Calculated properties

Calculations on Mg-substituted m-phase ZrO2 (P21/c) with a Mg cation fraction of 3.12% and a compensating O-vacancy fraction of 1.56% (in-plane lattice fixed to the polar phase's (111) plane at +3% biaxial strain, most stable orientation of this phase, one Zr31MgO63 special quasirandom structure) with r²SCAN+rVV10 yield a mean atomic charge of Mg from Bader analysis of 1.77 e, a mean atomic charge of Zr from Bader analysis of 2.68 e and a mean atomic charge of O from Bader analysis of -1.34 e.
Calculations on Mg-substituted m-phase Hf0.5Zr0.5O2 (P21/c) with a Mg cation fraction of 3.12% and a compensating O-vacancy fraction of 1.56% (in-plane lattice fixed to the polar phase's (111) plane at +3% biaxial strain, most stable orientation of this phase, one Zr16Hf15MgO63 special quasirandom structure) with r²SCAN+rVV10 yield a mean atomic charge of Mg from Bader analysis of 1.77 e, a mean atomic charge of Hf from Bader analysis of 2.72 e, a mean atomic charge of Zr from Bader analysis of 2.68 e and a mean atomic charge of O from Bader analysis of -1.35 e.